First-principles data

Within r²SCAN, GdPdAgIn (F-43m) is found to have a shear modulus of 19 GPa and a Young's modulus of 54 GPa.
Within PBE, K6AsI3 (P-31c) is found to have a magnetic moment of 0.00 μB/atom.